Simulation summary

When the reaction Ru(CO)3(tmm·H)* + H2 → Ru(CO)2(tmm·H)(H2)* + CO on amorphous Al2O3 surface with 7.2 OH groups per nm² after Ru(tmm)(CO)3 reacts with O-H* to form O-Ru(CO)3(tmm·H)* (1.11 nm² of surface per supercell) is calculated with ωB97M-V//r2SCAN+rVV10 (remark: not checked against measurements; one patch of a glass that a learned potential made; the precursor's own reaction is doubtful; the slab has a lower form), the reaction energy (from the separated reactants to the adsorbed products) is 0.57 eV, the reaction energy (from the separated reactants to the separated products) is 0.83 eV and the desorption energy of the gaseous product is 0.25 eV. We ran ωB97M-V//ωB97X-D3(BJ) on the Mo(NH2)Cl4···SiCl(NH2)3 product complex formed from MoCl5 and Si(NH2)4 in the gas phase (doublet; second reactant: a molecular model of an amino group; surface modeled: silicon nitride) (remark: not checked against measurements) and found that its enthalpy at 298 K relative to the separated reactants is -143.1 kJ/mol. We ran r2SCAN-D4//ωB97X-D3(BJ) on the product complex of the gas-phase reaction Hf(N(CH3)2)4 + Si(NH2)4 → Hf(NHSi(NH2)3)(N(CH3)2)3 + HN(CH3)2 (singlet; second reactant: a molecular model of an amino group; surface modeled: silicon nitride) (remark: not checked against measurements) and found that its enthalpy at 298 K relative to the separated reactants is -96.3 kJ/mol. We ran a collision-limit estimate on PBE0-D3(BJ) on the gas-phase reaction Sn(iPr-amd)2 → Sn(iPr-amd) + iPr-amd (iPr-amd: N,N'-diisopropylacetamidinato) (remark: not checked against measurements) and found that its log10 of an upper bound on the high-pressure rate constant in s⁻¹ (200 °C) is -9.5, its log10 of an upper bound on the high-pressure rate constant in s⁻¹ (300 °C) is -3.9 and its log10 of an upper bound on the high-pressure rate constant in s⁻¹ (400 °C) is 0.0. When the gas-phase reaction PMe2Br → PMe2 + Br is calculated with ωB97M-V//PBE0-D3(BJ), the bond dissociation enthalpy at 298 K is 290.5 kJ/mol, the Gibbs energy of reaction at 298 K and 1 bar is 251 kJ/mol, the Gibbs energy of reaction at 500 K and 1 bar is 224 kJ/mol and the Gibbs energy of reaction at 700 K and 1 bar is 197 kJ/mol. When w-ZnO:Mg with Mg at 50% of cation sites ((0001) film, -2% epitaxial strain, one Zn24Mg24O48 SQS supercell) is calculated with r2SCAN+rVV10, the volume per cation site is 22.99 Å³, the c/a ratio is 1.648, the mean internal parameter u is 0.3748 and the mean in-plane stress (positive if tensile) is -4.4 GPa. We ran PBEsol on the band of the Ge-H stretch of GeH2 bonded to two Si (the higher in wavenumber of 2 such; one mode per cell) at the reacting site before the step H* + H* → H2(g) (with both atoms from the first of two neighbouring top atoms that aren't dimerised (SiH-H and GeH-H); each site atom also has an outer H) on H-covered Si(001)-2×1 (2.4 nm² cell) (remark: not checked against measurements) and found that its infrared intensity (per cell, field normal to the surface) is 9.3 km/mol. When MoOI2(ads) → MoOI(ads) + I(ads) on the Mo(111) surface is calculated with harmonic transition-state theory on rev-vdW-DF2 (remark: this method missed its lab check on barriers; a bond is so stretched that an adsorbate may be little more than its pieces), the log10 of the forward rate constant in s⁻¹ (200 °C) is 11.1, the log10 of the forward rate constant in s⁻¹ (300 °C) is 11.4 and the log10 of the forward rate constant in s⁻¹ (400 °C) is 11.5. When gaseous RuCl3 is calculated with ωB97M-V//PBE0-D3(BJ), the ground-state spin multiplicity is 4. When a free-standing HfO2 slab (parent phase: antipolar orthorhombic Pbca, orientation: (100), cation layers: 3) (indices defined for lattice constants 10.0, 5.2, 5.0 Å, nothing adsorbed) is calculated with r2SCAN+rVV10 (remark: not checked against measurements; it may have no barrier to the lower form; only metastable), the polar displacement of the cations relative to the anions in the film's middle (in-plane magnitude) is 0.081 Å and the polar displacement of the cations relative to the anions in the film's middle (out-of-plane magnitude) is 0.014 Å. We ran r2SCAN+rVV10 on the band of the Si-Si stretch of SiH3 bonded to Si (mixed with the Ge-Si stretch of SiH2 bonded to Ge and Si; one mode per cell) at the reacting site after the step Si2H6(g) → Si2H5* + H* (at two bonded surface atoms (bare Ge and bare Ge)) on otherwise hydrogen-terminated Ge(110) surface (computational cell 1.4 nm² in area) (remark: the product may have lower forms) and found that its harmonic wavenumber is 451 cm-1 and its harmonic wavenumber with D in place of H is 425 cm-1. We ran HSE06 on an interstitial Mg atom in zinc-blende GeSi (ordered phase of the alloy, lowest-energy point on the hopping path) (remark: not checked against measurements) and found that its relaxation volume (charge +2, Fermi level at the valence band top) is 16.1 Å³ and its relaxation volume (charge +2, Fermi level at the conduction band bottom) is 10.5 Å³. We ran r2SCAN + T-matrix and Boltzmann transport on an interstitial Zn atom in 3C-CSi (+2 charge state, 1 × 10²⁰ defects per cm³, excluding phonon scattering by free carriers) (remark: this method missed its lab check on dopants that give free carriers; the defect's scattering is probably a little low) and found that its mean phonon-defect scattering rate from the force-constant change alone (2 THz) is 0.11 ns⁻¹, its mean phonon-defect scattering rate from the force-constant change alone (3 THz) is 0.64 ns⁻¹, its mean phonon-defect scattering rate from the force-constant change alone (4 THz) is 2.4 ns⁻¹, its mean phonon-defect scattering rate from the force-constant change alone (6 THz) is 18 ns⁻¹, its mean phonon-defect scattering rate from the force-constant change alone (8 THz) is 84 ns⁻¹ and its mean phonon-defect scattering rate from the force-constant change alone (12 THz) is 160 ns⁻¹. When the reaction OH* + aniline → NHPh* + H2O on hexagonal-phase La2O3(0001) hydroxylated to 10.0 OH groups/nm² (1.20 nm² of surface per supercell) is calculated with r2SCAN+rVV10 (remark: the slab has a lower form; the surface has many forms, and lower ones may exist), the zero-point correction to the transition-state energy (relative to the separated reactants) is -0.07 eV. We ran r2SCAN+rVV10 on a free-standing (001) film of 12 cation layers cut from monoclinic (P21/c) Hf0.5Zr0.5O2 (Hf and Zr in alternate planes, bare) (remark: not checked against measurements) and found that its mean bond length in cation layer 7 (counted from the face with the higher vacuum level) is 2.134 Å, its mean bond length in cation layer 8 (counted from the face with the higher vacuum level) is 2.134 Å, its mean bond length in cation layer 9 (counted from the face with the higher vacuum level) is 2.133 Å, its mean bond length in cation layer 10 (counted from the face with the higher vacuum level) is 2.131 Å, its mean bond length in cation layer 11 (counted from the face with the higher vacuum level) is 2.122 Å and its mean bond length in cation layer 12 (counted from the face with the higher vacuum level) is 2.061 Å. We ran HSE06-D3(BJ)//r2SCAN+rVV10 on the ligand transfer F* + SiCl2(CH3)2 → Cl* + SiFCl(CH3)2, which hands Cl to a top Zr atom (originally bonded to 6 F) on (100)-oriented β-ZrF4 surface (periodic surface cell, 1.54 nm² in area) (remark: not checked against measurements) and found that its adsorption energy before reaction (negative if bound) is -0.85 eV, its reaction energy (from the separated reactants to the separated products) is -0.20 eV, its reaction energy (from the separated reactants to the adsorbed products, before desorption) is -0.86 eV and its desorption energy of the gaseous product is 0.67 eV. We ran RPBE//rev-vdW-DF2 on Si2H6(ads) → SiH3SiH2(ads) + H(ads) on tetragonal MoSi2(112) (Si termination, Si precoverage 16.9 nm⁻²) (slab area 1.24 × 10⁻¹⁴ cm² per cell) (remark: the surface itself rearranges; the layer rearranges into a lower form than its reference; the layer has a lower arrangement that the search missed; counts from the reactant's rearranged layer) and found that its reverse activation barrier from the separately adsorbed products is 1.71 eV. We ran r2SCAN+rVV10 on a pseudomorphic Cu film on Co(0001) (2-layer film) and found that its work function is 5.00 eV, its shortest distance from the first layer to substrate Co is 2.53 Å, its Bader charge per atom of the first layer is -0.01 e, its magnitude of the top layer's Hirshfeld spin moment per atom is 0.01 μB and its top layer's d-band centre relative to the Fermi level is -2.66 eV. We ran r2SCAN+rVV10 on t-Hf0.5Zr0.5O2:Er (P42/nmc) with 18.8% Er on the cation sublattice and 4.69% charge-compensating V_O on the O sublattice (zero stress, one Hf13Zr13Er6O61 special quasirandom structure (SQS)) (remark: not checked against measurements; the tetragonal cell is distorted, and is tetragonal only on average; nearer to cubic than to tetragonal) and found that its shortest edge of the pseudocubic cell is 5.120 Å, its middle edge of the pseudocubic cell is 5.130 Å and its longest edge of the pseudocubic cell is 5.131 Å. We ran rev-vdW-DF2//r2SCAN+rVV10 on the etch step *RuO3 + *Cl → RuO3Cl(g) (the Ru is an adatom, and takes Cl from the terrace) on Ru(0001) with 4.0 Cl per nm² on its terrace (1.01 nm² cell) (remark: not checked against measurements; a higher saddle may lie on the way; a lower path may exist; the open-shell product is less sure) and found that its overall barrier (largest rise from any state to a later one, desorption included) is 5.92 eV. When MoCl5 adsorbed on a full inhibitor layer of acetic acid (bound by AcOH → C2H3O2* + ½ H2; 6.7 per nm²), less one molecule per cell, on bare Cu(111) (1.48 nm² cell) is calculated with r2SCAN+rVV10 (remark: not checked against measurements; it binds more strongly between the inhibitors; the adsorbed precursor is ionized, so this holds only at about one per cell), the molecular adsorption energy (negative if bound) is -1.54 eV. When O-site N in monoclinic Ga2O3 (ground-state structure at each charge state q) is calculated with HSE06 (remark: the supercell may bias an open shell's anisotropy; its two charges lie on unlike sites or axes; not checked against measurements), the transition level above the valence band top at a hydrostatic volume change of -1.5% (0/-1) is 2.503 eV, the transition level above the valence band top at a hydrostatic volume change of +1.5% (0/-1) is 2.447 eV, the transition level above the valence band top at -2% biaxial strain in the (001) plane (0/-1) is 2.494 eV, the transition level above the valence band top at +2% biaxial strain in the (001) plane (0/-1) is 2.378 eV, the transition level above the valence band top at -1% strain under uniaxial stress along [100] (0/-1) is 2.487 eV and the transition level above the valence band top at +1% strain under uniaxial stress along [100] (0/-1) is 2.461 eV. When an In atom (bonded to 5 O; 2.62 Å from the defect) at interstitial H (charge -1; as H on metal; nearest metals In at 1.8 Å, Zn at 2.1 Å, In at 2.6 Å, Zn at 2.8 Å and In at 3.0 Å) in In-Ga-Zn oxide (amorphous, 4:1:1 metal atomic ratio) is calculated with r2SCAN (remark: not checked against measurements; a learned potential made the glass; usually not the lowest form at this charge; without the cell's charged background, about 0.2 eV higher per unit of positive charge; with the core hole its sign may differ), the initial-state In 1s binding-energy shift (relative to its element's mean in the defect-free film) is 0.05 eV and the initial-state In 1s binding-energy shift (relative to the same atom without the defect) is 0.07 eV. We ran RPBE//rev-vdW-DF2 on CH3C(CH)CH3 adsorbed on Rh(111) (remark: the same calculation in rev-vdW-DF2 missed its lab check) and found that its formation energy (against CH4(g) and H2(g)) is 3.97 eV.